Computed values

With r²SCAN+rVV10, we obtain for the reaction Ta-N + CH3OH → Ta-OCH3 + H-N of one molecule with one Ta-N bond in Ta3N5 glass (at one 1.98 Å bond picked for a low transition state, with the attacked Ta bonded to 5 N, and the leaving N to 3 Ta at angles of 95° and 159° to the bond, with the molecule beside it, before it reacts) (remark: a learned potential made the glass; other bonds change too) a Bader effective charge of the Ta being attacked of 2.48 e, a Bader charge of the leaving nitrogen of -1.55 e, a net atomic charge of the molecule's O from Bader analysis of -1.23 e and a q_Bader(transferred H) of 0.63 e.
Calculations on the reaction Ta-O + HBr → Ta-Br + H-O of one molecule with one Ta-O bond in Ta2O5 glass (at one 1.9 Å bond picked for a low transition state and for a low product, with the attacked Ta bonded to 5 O, and the leaving O to 2 Ta at an angle of 147° to the bond, at the transition state) with r²SCAN+rVV10 (remark: a learned potential made the glass; the attacked bond doesn't fully break) yield a Bader effective charge of the Ta being attacked of 2.92 e, a Bader charge of the leaving oxygen of -1.20 e, a net atomic charge of the molecule's Br from Bader analysis of -0.35 e and a q_Bader(transferred H) of 0.33 e.